Simulation summary

## C_3≡C• dangling bond near the interface of SiO2 on diamond(111), 0.7 Å into the diamond from interface 1, total charge 0, reaction: C• + H2O → C-OH + H
r2SCAN results
remark: one path at one site in one model; an end point may not be fully relaxed; not checked against measurements
energy of the initial state relative to the neutral dangling bond alone and H2O in the gas: -0.27 eV
energy of the transition state relative to the neutral dangling bond alone and H2O in the gas: 2.96 eV
energy of the final state relative to the neutral dangling bond alone and H2O in the gas: 2.31 eV